First-principles data

compound, system, functional, remark, "forward-switching intrinsic E_c, from the steepest gradient of the energy–polarization path [MV/cm]", "intrinsic coercive field from max. dE/dP along the path, backward switching [MV/cm]"
"ZnO (wurtzite), Ca content 41.7% of cation sites", "stress-free, single Zn28Ca20O48 special quasirandom structure, collective polarization reversal through the hexagonal-BN-like intermediate", r²SCAN, the same calculation in r2SCAN+rVV10 missed its lab check; real films switch at far lower fields, 5.5, 7.9
polar orthorhombic (Pca21) HfO2 with Sr on 6.25% of the cation sites and Nb on 12.5% of the cation sites, "stress-free, one quasi-random Hf26Nb4Sr2O64 cell, uniform polarization reversal with oxygen crossing the cation planes, through Pbcm", LDA, the same calculation in r2SCAN+rVV10 missed its lab check; real films switch at far lower fields, 15.3, 17.7